Al3PAs2 (P3m1) was studied in DFT-LDA, where its elastic stiffness c13 equals 42.89 GPa, its elastic stiffness c33 equals 155.6 GPa, its elastic stiffness c44 equals 37.93 GPa, its νH equals 0.273, its Vickers hardness HV from an empirical formula equals 6.508 GPa and its longitudinal acoustic velocity (polycrystalline average) equals 6.411 km/s. MgTiIrAl (F-43m) (+2.4% biaxial strain in the (001) plane) was studied in GGA-PBEsol, where its atomic volume equals 15.1 Å^3/atom. Pt3Se4Te2 (C2/m) was studied in HSE06+D3(BJ), where its calculated VBM–CBM gap equals 0.00 eV. Within MACE-MPA-0 (machine-learned potential), W2VS4 (C2/m) is found to have a heat of formation of -0.64 eV atom⁻¹. ZnBeSeTe (Pmm2) was studied in GGA-PBEsol, where its atomic volume equals 22.2 Å^3/atom. Within DFT-LDA, Au2CuLa (I4/mmm) is found to have a heat of formation of -0.39 eV atom⁻¹. KRbSrCd2S4 (Cm) was studied in SG4, where its heat of formation equals -1.10 eV atom⁻¹. Sn3Cd5Se8 (R-3m) was studied in r2SCAN+rVV10, where its N(E) within ~0.4 eV of EF equals 0.136 states/eV per atom. Within r²SCAN, SnSrF6 (P312) (strained +5.4% in shear between [11-20] and [1-100]) is found to have an average nearest-neighbour interatomic distance of 2.027 Å, a shortest center-to-vertex distance in the Sn coordination polyhedron of 1.971 Å and a first-shell Sn bond distance (max.) of 1.975 Å. PtSnS4 (P2/m) was studied in LAK (remark: doubtful: it includes the strain energy of another functional's geometry), where its heat of formation equals -0.26 eV atom⁻¹. Au2Fe2La3 (C2/m) was studied in PET-OMat-S (machine-learned potential), where its θD from the mean sound velocity equals 176.1 K. Ga2Cd3MgCa6 (I4mm) was studied in r2SCAN-L, where its heat of formation equals -0.34 eV atom⁻¹.